Calculated properties

TiTe5 [Cmcm]
functional: vdW-DF3-opt2
formation energy: -0.35 eV/atom

Ti2NbPd [Fm-3m]
functional: r2SCAN+rVV10
remark: the magnetic order is undecided
net magnetic moment: 0.04 μB/atom

Bi2CdO2Se2 [P-4m2], temperature: 900, bands: hse06, carriers: electrons, doping: 19
functional: strained cells' stresses (r2SCAN+rVV10)
longitudinal modulus, as AMSET was given it: 113 GPa

chalcopyrite lithium aluminum ditelluride
functional: DFT-HSE06
volume: 30.0 Å³/atom

Be4TeO7 [F-43m]
functional: DFT-r2SCAN
lattice thermal conductivity along a at 300 K by the Boltzmann equation in r2SCAN: 68.00 W/(m K)
lattice thermal conductivity along b at 300 K by the Boltzmann equation in r2SCAN: 68.00 W/(m K)
lattice thermal conductivity along c at 300 K by the Boltzmann equation in r2SCAN: 68.00 W/(m K)
free path beyond which half of the heat is carried at 300 K by the Boltzmann equation in r2SCAN: 151.3 nm
mean lattice thermal conductivity with one isotope of each element at 300 K by the Boltzmann equation in r2SCAN: 71.79 W/(m K)
share of the heat-carrying phonons' scattering that is by four-phonon collisions at 300 K by the Boltzmann equation in r2SCAN: 3.7 %

SrCaCu(PO4)2 [P-1]
functional: r2SCAN+U
density: 3.90 g/cm³
energy above competing phases: 23 meV/atom

CaZrTi2O7 [P-1]
functional: DD-r2SCANH with spin-orbit coupling
computed band gap: 5.18 eV

NaV3O7 [C2]
functional: Meep, on r2SCAN+U with the gap of HSE06
wire-grid extinction ratio at 193 nm: 34.1 dB
wire-grid transmittance at 193 nm: 29 %